Computed values

GGA-PBE run on Ba3HfSn2O9 in P4/mmm, no. 123, -1% (001) biaxial strain finished: theoretical band gap = 1.33 eV
GLLB-SC run on Pb2SnTiO6 in P4/mmm finished: theoretical band gap = 3.40 eV
HSE run on GeSiCSn in Pmn21, +1% uniaxial strain along [001] finished: theoretical band gap = 0.65 eV
r²SCAN run on In4GaAlN6 in Cm, no. 8 finished: theoretical band gap = 1.01 eV
LAK run on V3Se4 in C2/m, no. 12, nonmagnetic calculation finished: theoretical band gap = 0.00 eV
GGA-PBEsol run on Ga2CS in P3m1, no. 156, +1.2% (10-10) biaxial strain finished: theoretical band gap = 1.02 eV
LDA run on CoBr2, sheet, on the lattice of CoCl2 finished: theoretical band gap = 0.00 eV
GGA-PBE run on ordered In0.5Al0.5BAs2 in R3m, no. 160 finished: theoretical band gap = 0.00 eV
GGA-PBEsol run on Ni2GeSi in P21, -0.5% biaxial strain in the (001) plane finished: theoretical band gap = 0.00 eV
GGA-PBE run on RbNdTe2 in R-3m, no. 166 finished: theoretical band gap = 0.00 eV
HSE06@PBE run on LiAgTaNbO6 in R3, no. 146, lattice parameters set to NaLiTaNbO6 values finished: theoretical band gap = 4.08 eV
HSE06@PBE run on Sb2SSeI2, 2D sheet, biaxial in-plane strain ε = +1.5% finished: theoretical band gap = 2.27 eV
GGA-PBEsol run on GeAs2S2Te2 in Cm finished: theoretical band gap = 0.19 eV
GGA-PBEsol run on M'-LuTaO4 in P2/c finished: theoretical band gap = 3.98 eV
AM05 run on TaVCo6 in P-6m2, no. 187, at 8 GPa finished: theoretical band gap = 0.00 eV
r2SCAN+D3(BJ) run on Mg2Pb in Fm-3m, no. 225, uniaxial [110] strain of +2% finished: theoretical band gap = 0.00 eV